We ran WC on ordered Al0.5In0.5Sb [P-4m2] (remark: doubtful: it includes the strain energy of another functional's geometry) and found that its mixing enthalpy with respect to F-43m AlSb and F-43m InSb is 8.940 meV per atom.